Simulation summary

1. AlN, interstitial silicon atom (Si_i), charge +2: HSE06 distance from Si to N (the 3 nearest N) 1.79 Å, distance from Si to Al (the 3 nearest Al) 2.38 Å, distance from Si to Al (the 4th to 6th nearest Al) 2.41 Å